Calculated properties

With r²SCAN+D3(BJ), we obtain for Hf3NbS8 (space group P2/m) a lattice parameter a of 6.170 Å, a b-axis lattice constant of 3.549 Å, a c-axis lattice parameter of 11.72 Å, a calculated density of 5.724 g/cm^3, a ⟨d_NN⟩ of 2.511 Å and a conventional unit cell angle β of 90.17 degrees.

Calculations on Ga7P4As3 (space group R3) (biaxially strained by +1% in the (0001) plane) with DFT-PBEsol yield a lattice parameter a of 10.45 Å, a c-axis lattice parameter of 9.535 Å, a calculated density of 4.622 g/cm^3, a ⟨d_NN⟩ of 2.383 Å, a shortest P nearest-neighbour distance of 2.363 Å and a longest P bond length in the first coordination shell of 2.392 Å.